Computed values

Q: What does rSCAN give for Sc3Se2S in Immm, #71?
A: The DOS within ~0.2 eV of EF is 0.512 states/eV per atom.

Task: estimate the PET-OMAD-S+D3(BJ) (machine-learned potential) result for GaAl4N5 in R3m (remark: without LO-TO splitting).
Answer: highest Γ-point phonon frequency 838 cm⁻¹